compound & space group & case & method & remark & result \\
\hline
Pd6Cu2B & Fm-3m & +3% biaxial strain in the (001) plane & r²SCAN & doubtful & energy relative to the unstrained cell 7.807 meV/atom \\
AgCu$_4$NiSn$_2$ & Pmm2 & -2% strain applied along the [010] axis & MACE-MPA-0 (machine-learned potential) & - & energy relative to the unstrained cell 1.468 meV/atom; uniaxial stress, positive in tension -1.644 GPa \\
In$_5$BAs$_6$ & Pm & under biaxial strain of +2% in the (001) plane & PBEsol & - & energy relative to the unstrained cell 6.762 meV/atom; mean in-plane stress, positive in tension 2.255 GPa \\
cadmium diarsenide & I4$_1$22 & under biaxial strain of -1.6% in the (100) plane & PBEsol & - & energy relative to the unstrained cell 2.097 meV/atom; mean in-plane stress, positive in tension -0.820 GPa \\
digallium pentatelluride & I4/m & sheared by +2.25% between the [001] and [100] axes & PBEsol & - & energy relative to the unstrained cell 0.854 meV/atom; shear stress 0.405 GPa \\
Sb4Ta2O11 & P-1 & +3% biaxial strain in the (001) plane & MACE-MPA-0+D3(BJ) (machine-learned potential) & - & energy relative to the unstrained cell 12.76 meV/atom; mean in-plane stress, positive in tension 3.820 GPa \\
C$_4$O$_2$Se$_4$ & P2$_1$/c & under biaxial strain of +0.75% in the (010) plane & rVV10 & - & energy relative to the unstrained cell 0.310 meV/atom; mean in-plane stress, positive in tension 0.342 GPa \\
Sr$_3$Al$_3$Si$_2$SbO$_{14}$ & P321 & under biaxial strain of +0.75% in the (0001) plane & r²SCAN & - & energy relative to the unstrained cell 0.662 meV/atom; mean in-plane stress, positive in tension 1.357 GPa \\
ordered YAuSi$_{0.25}$Ge$_{0.75}$ & Cm & under biaxial strain of +1.2% in the (010) plane & MACE-MPA-0 (machine-learned potential) & - & energy relative to the unstrained cell 2.597 meV/atom; mean in-plane stress, positive in tension 1.628 GPa \\
beta-tridymite silicon dioxide & - & sheared by +2.4% between the [1$\bar{1}$00] and [0001] axes & non-SCC DFTB (tight binding) & - & energy relative to the unstrained cell 1.385 meV/atom; shear stress 1.140 GPa \\
FeCoNi$_6$ & Cmcm & (010) biaxial strain, ε$_∥$ = +1%, ε$_⊥$ = 0 & MACE-MPA-0 (machine-learned potential) & - & energy relative to the unstrained cell 3.123 meV/atom; mean in-plane stress, positive in tension 4.387 GPa \\
Ag2ZnGa2S5 & Cm & -0.5% biaxial strain in the (001) plane & PET-MAD-S 1.6 (machine-learned potential) & - & energy relative to the unstrained cell 0.272 meV/atom; mean in-plane stress, positive in tension -0.406 GPa \\
ZnSc$_4$As$_4$S & R3m & -0.5% strain applied along the [11$\bar{2}$0] axis & r²SCAN & - & energy relative to the unstrained cell 0.088 meV/atom; uniaxial stress, positive in tension -0.176 GPa \\
CrPt$_2$In & P4/mmm & under biaxial strain of +1.2% in the (001) plane & MACE-MPA-0 (machine-learned potential) & - & energy relative to the unstrained cell 1.983 meV/atom; mean in-plane stress, positive in tension 1.544 GPa \\
ordered Sc$_{0.6}$In$_{0.4}$N & Immm & (100) biaxial strain, ε$_∥$ = +3%, ε$_⊥$ = 0 & PET-MAD-S 1.6 (machine-learned potential) & - & energy relative to the unstrained cell 29.72 meV/atom; mean in-plane stress, positive in tension 12.71 GPa \\
HfZr3P4 & P-3m1 & +3.38% shear strain between [11-20] and [1-100] & PET-MAD-S 1.6 (machine-learned potential) & - & energy relative to the unstrained cell 3.806 meV/atom; shear stress 2.038 GPa \\
manganese(II) telluride & P6$_3$/mmc & under biaxial strain of -2% in the (0001) plane & MACE-MPA-0 (machine-learned potential) & - & energy relative to the unstrained cell 4.425 meV/atom; mean in-plane stress, positive in tension -1.490 GPa \\
CaReF6 & R-3 & -2.4% uniaxial strain along [0001], other dimensions held & SevenNet-0 (machine-learned potential) & doubtful & energy relative to the unstrained cell 1.028 meV/atom; uniaxial stress, positive in tension -0.459 GPa \\
Ni$_3$In$_4$Sn & P4mm & +2.25% strain applied along the [110] axis & r²SCAN & - & energy relative to the unstrained cell 2.367 meV/atom; uniaxial stress, positive in tension 1.880 GPa \\
vanadium dioxide(R) & - & sheared by +2.4% between the [110] and [001] axes & SevenNet-0 (machine-learned potential) & - & energy relative to the unstrained cell 1.351 meV/atom; shear stress 0.328 GPa \\
Y$_3$Cu$_4$Ge$_4$ & Immm & +1.5% strain applied along the [001] axis & PET-OMat-S (machine-learned potential) & - & energy relative to the unstrained cell 2.139 meV/atom; uniaxial stress, positive in tension 2.537 GPa \\
Ba$_2$MgS$_2$Br$_2$ & I4/mmm & under biaxial strain of +2.4% in the (001) plane & MS-PBEl & - & energy relative to the unstrained cell 7.824 meV/atom; mean in-plane stress, positive in tension 1.709 GPa \\
La$_2$Sc$_4$As$_2$S & Cm & under biaxial strain of -0.8% in the (001) plane & PET-OMat-S (machine-learned potential) & - & energy relative to the unstrained cell 1.038 meV/atom; mean in-plane stress, positive in tension -0.849 GPa \\
Zr5Te4 & I4/m & +1.6% biaxial strain in the (001) plane & SevenNet-0 (machine-learned potential) & - & energy relative to the unstrained cell 3.415 meV/atom; mean in-plane stress, positive in tension 1.422 GPa \\
AgIn3As2Te2 & P-4m2 & +2.25% shear strain between [001] and [100] & OFR2 & - & energy relative to the unstrained cell 1.103 meV/atom; shear stress 0.517 GPa \\
Nb$_7$Cu & I4/mmm & sheared by +1.8% between the [001] and [100] axes & PET-OMAD-S (machine-learned potential) & - & energy relative to the unstrained cell 0.448 meV/atom; shear stress 0.466 GPa \\
Co$_7$Ag & P$\bar{6}$m2 & +2.4% strain applied along the [11$\bar{2}$0] axis & MACE-MPA-0 (machine-learned potential) & - & energy relative to the unstrained cell 3.778 meV/atom; uniaxial stress, positive in tension 4.029 GPa \\
CuNiO$_2$ & I4$_1$22 & under biaxial strain of +1% in the (100) plane & PET-MAD-S 1.6 (machine-learned potential) & - & energy relative to the unstrained cell 1.658 meV/atom; mean in-plane stress, positive in tension 2.450 GPa \\
Co$_2$Pt$_2$PdNi & P4mm & under biaxial strain of -1.5% in the (001) plane & EAM (force field) & - & energy relative to the unstrained cell 2.979 meV/atom; mean in-plane stress, positive in tension -2.549 GPa \\
Na₂CaHfTe₄ & #10 & +2% (010) biaxial strain, out-of-plane dimension fixed & r2SCAN+D3(BJ)-ATM & - & energy relative to the unstrained cell 5.516 meV/atom; mean in-plane stress, positive in tension 1.408 GPa \\
PdAu$_4$Ag$_3$ & I4/mmm & under biaxial strain of +1.2% in the (001) plane & SevenNet-l3i5 (machine-learned potential) & - & energy relative to the unstrained cell 1.265 meV/atom; mean in-plane stress, positive in tension 0.912 GPa \\
ordered Zr$_{0.8}$Ti$_{0.2}$Mg & P4/mmm & under biaxial strain of -1% in the (001) plane & PET-OMAD-S (machine-learned potential) & - & energy relative to the unstrained cell 0.336 meV/atom; mean in-plane stress, positive in tension -0.232 GPa \\